1. ordered Cd0.25Hg0.75Se (#221): r²SCAN DOS within ~0.4 eV of E_F 0.354 states/eV per atom, highest zone-center phonon frequency of the computed cell 157.7 1/cm
2. SrInN (#129): GGA-PBEsol DOS within ~0.4 eV of E_F 0.166 states/eV per atom